{"formula": "Ag2AlInO4", "sg": "P2/m", "xc": "GGA-PBEsol", "remark": "doubtful", "mean electronic relative permittivity": 5.897, "long-wavelength refractive index (mean over directions)": 2.428}
{"formula": "Li₂C₂N₂SeS", "sg": "P1", "case": "P1-ordered, unlike-pair fraction 67%", "xc": "EV93", "mean electronic relative permittivity": 2.484, "long-wavelength refractive index (mean over directions)": 1.576}
{"formula": "InF₃ (indium fluoride)", "sg": "Pm-3m", "case": "using the ScF₃ cell parameters", "xc": "GGA-PBEsol", "mean electronic relative permittivity": 2.100, "long-wavelength refractive index (mean over directions)": 1.449, "birefringence (extraordinary less ordinary index)": 0.000, "measured": "unstrained InF3 (R-3c): refractive index = 1.453 (at 589 nm, only one index listed)"}
{"formula": "CsBrF₂", "sg": "P6₃/mmc", "xc": "GGA-PBEsol", "mean electronic relative permittivity": 2.204, "long-wavelength refractive index (mean over directions)": 1.485, "birefringence (extraordinary less ordinary index)": 0.181}
{"formula": "MgIn2GeN4", "sg": "I-42m", "xc": "GGA-PBEsol", "remark": "doubtful", "mean electronic relative permittivity": 6.938, "long-wavelength refractive index (mean over directions)": 2.634}
{"formula": "PbLaPSe", "sg": "R3m", "xc": "GGA-PBEsol", "remark": "doubtful", "mean electronic relative permittivity": 12.74, "long-wavelength refractive index (mean over directions)": 3.569}
{"formula": "Cs2TaOI5", "sg": "I4mm", "xc": "GGA-PBEsol", "remark": "doubtful", "mean electronic relative permittivity": 4.408, "long-wavelength refractive index (mean over directions)": 2.099}
{"formula": "Au₂ZnSiS₄", "sg": "I-4", "xc": "GGA-PBEsol", "remark": "doubtful", "mean electronic relative permittivity": 9.655, "long-wavelength refractive index (mean over directions)": 3.107}
{"formula": "KSrSb", "sg": "P4/nmm", "xc": "GGA-PBEsol", "remark": "doubtful", "mean electronic relative permittivity": 6.286, "long-wavelength refractive index (mean over directions)": 2.507}
{"formula": "C₈H₆Te₂", "sg": "P2₁/c", "xc": "SOGGA11", "mean electronic relative permittivity": 3.626, "long-wavelength refractive index (mean over directions)": 1.904}
{"formula": "Rb2CaSnTe4", "sg": "I-42m", "xc": "GGA-PBEsol", "remark": "doubtful", "mean electronic relative permittivity": 6.798, "long-wavelength refractive index (mean over directions)": 2.607}
{"formula": "tetragonal magnesium fluoride", "case": "biaxial ε_∥ = +1%, (110) plane", "xc": "r2SCAN+D3(BJ)-ATM", "mean electronic relative permittivity": 1.949, "long-wavelength refractive index (mean over directions)": 1.396, "measured": "unstrained MgF2 (rutile, P42/mnm): electronic permittivity = 1.91; unstrained MgF2 (tetragonal, P42/mnm): refractive index = 1.38 (anisotropic)"}